Simulation summary

| compound | system | method | remark | energy relative to bulk rutile (P42/mnm) and isolated H2O at 0 K [meV per cation] | total energy of the uncleaved crystal relative to that of bulk rutile (space group P42/mnm) [meV per cation] |
|---|---|---|---|---|---|
| suspended 8-cation-layer-thick TiO2 membrane cut parallel to the (100) plane of anatase (I41/amd) | 2×1 surface unit cell, area 72 Å², H2O adsorbed on both sides, 4 on each | r2SCAN+rVV10 | not checked against measurements; these methods wrongly put other TiO2 phases below rutile | -9.5 | -4.3 |